Compound & Space group & System & Functional & Remark & Energy of formation [eV] \\
\hline
Al2Cd & I4/mmm & neutral Al-on-Cd antisite, 27-atom cell, Cd-rich & DFT-PBEsol & doubtful: it includes the strain energy of another functional's geometry & -0.23 \\
C15 Au2Na & - & neutral Na monovacancy, sodium-rich, 24 atoms/cell & r²SCAN+D3(BJ) & doubtful: it includes the strain energy of another functional's geometry & 1.76 \\
Pb3ZrTi2O9 & Cm & neutral Ti monovacancy (6-fold site), 30-atom supercell, referenced to the pure elements & PET-OMAD-S (machine-learned potential) & - & 12.21 \\
ordered Hf0.6Zr0.4N & R-3m & neutral N monovacancy (site 1 of 3), 30-atom supercell, referenced to the pure elements & PET-OMat-S (machine-learned potential) & - & 3.39 \\
Sr2HfSnO6 & I4/m & neutral O monovacancy (6-fold site), 30-atom supercell, referenced to the pure elements & DFT-PBEsol & - & 5.18 \\
ZrCu5 & F-43m & neutral Cu monovacancy (16-fold site), zirconium-rich, 24 atoms/cell & DFT (LDA) & doubtful: it includes the strain energy of another functional's geometry & 2.16 \\
Al8BC5 & R-3m & neutral C-on-Al antisite (site 3 of 4), 42-atom cell, from the pure elements & DFT-PBEsol & - & 2.94 \\
SnGe6Si3 & R3m & neutral O interstitial, 30-atom cell, from the pure elements & MACE-MPA-0 (machine-learned potential) & - & -2.29 \\